Calculated properties

[r2SCAN meta-GGA] β-Ga2O3, La incorporated on the Ga sublattice, on the 4i site with 6 O neighbours at a mean 2.00 Å: d_NN(La–O) at q = 0 = 2.23 Å, La displacement from the ideal lattice site, charge state 0 = 0.32 Å
[transition-state theory on r2SCAN+rVV10] Cu2O(100) with 5.6 bridging OH per nm² (a model of copper's native oxide), reaction O-H* + HfCp(OMe)3 → O-Hf(C5H5)(OMe)2* + MeOH (HfCp(OMe)3 = (cyclopentadienyl)trimethoxohafnium), 1.43 nm² cell, gas at 10 Pa (remark: not checked against measurements): activation energy from the local Arrhenius slope for gaseous product desorption at 250 °C = 0.57 eV, log10(A_des / s⁻¹) for the gaseous product at 250 °C = 17.8, log10 of the desorption rate constant of the gaseous product in s⁻¹ at 250 °C = 12.4
[HSE06 hybrid DFT] periclase (MgO), vacancy on the Mg sublattice next to H at an interstitial site, charge +1, spin 1, about Cs symmetry, nucleus: O with 6 Mg at 2.08 to 2.14 Å, 5.11 Å from the atom with the most spin, mean of 2 alike (remark: HSE06, which gave the structure, may spread the hole too far): p-orbital spin population in the atom's PAW sphere = 0.028 electrons
[rev-vdW-DF2] reaction SiH2SiH2* → 2 SiH2* on Si-terminated hexagonal MoSi2(10-11) (remark: not checked against measurements): ΔE_r (each adsorbed species calculated separately) = -0.31 eV
[LC-ωPBE-D3(BJ)/SMD//B3LYP-D4] formation of CH3COOH and Si(OH)2(SiH3)2 from CH3C(O)OOH and SiH(OH)(SiH3)2 in aqueous solution, undissociated molecules at 1 mol/L in pure water, no explicit solvent (remark: checked against only a few measurements): Gibbs free energy change for the reaction at 25 °C = -435.6 kJ mol⁻¹
[RPBE//rev-vdW-DF2] MoO2Br2 adsorbed on Mo(110) precovered with 10.7 NH per nm², 1.12 nm² cell (remark: the same calculation in rev-vdW-DF2 missed its lab check on clean surfaces; the layer rearranges into a higher form than its reference, and a lower one may exist): adsorption energy ΔE_ads (exothermic negative) = -1.09 eV
[r2SCAN+rVV10] t-phase HfO2 (space group P42/nmc) with 3.12 cation% Lu and 3.12 cation% Nb, stress-free, one quasi-random Hf30LuNbO64 cell (remark: not checked against measurements): theoretical band gap (counting any defect levels) = 3.70 eV
[r2SCAN+rVV10 on r2SCAN geometries] additional yttrium atom in the amorphous SiO2 matrix, charge +3, Fermi level at mid-gap, mean over cells' lowest sites (remark: not checked against measurements; a learned potential made the glass): formation energy with μ_Y = E(bulk Y) = 0.39 eV, solution energy relative to a free yttrium atom = -3.95 eV
[HISS] defect complex of an oxygen vacancy and an added hydrogen atom near the a-Al2O3/a-In3GaZn2O8 heterointerface, 5.2 Å into the amorphous Al2O3 from interface 1 (remark: one site in one model; a nearby site is lower; a lower state of another sort isn't counted; a lower structure may be missing; the passivant doesn't stay bonded at the defect; includes a wider rearrangement of the stack; not checked against measurements): binding energy of H relative to a free H atom (positive if bound), Fermi level at the VBM of amorphous In3GaZn2O8 = 6.36 eV, binding energy of H relative to a free H atom (positive if bound), Fermi level at midgap of amorphous In3GaZn2O8 = 4.77 eV, dissociation energy for release of a free H atom, E_F = E_CBM of a-In3GaZn2O8 = 3.18 eV
[r2SCAN+rVV10] pristine monoclinic ZrO2(-111) slab after adding 5.3 HCl per nm² as adsorbate, removal of one surface atom as ZrCl4(g), 1.33 nm² cell (remark: not checked against measurements; a rebuilt layer, which a real surface needn't reach; an upper bound): lowest removal energy found among the sites, with any ligands supplied by the surface = 6.34 eV
[r2SCAN with semicore states] low-density amorphous InGaZnO4 (4.75 g/cm³), O atom (bonded to 2 In and 1 Ga at 1.89 to 2.15 Å), defect-free, quenched sample 6 (remark: such values missed their lab check; a learned potential made the glass): ¹⁷O QCC (C_Q) = 5.33 MHz
[optB88-vdW//r2SCAN+rVV10] clean (110) facet of W, MoO2Cl2 adsorbed on a full inhibitor layer of acetic acid (bound by AcOH → C2H3O2* + ½ H2; 7.4 per nm²), 1.48 nm² cell (remark: not checked against measurements; the adsorbed precursor is ionized, so this holds only at about one per cell): adsorption energy for molecular (undissociated) adsorption, negative if favourable = -0.87 eV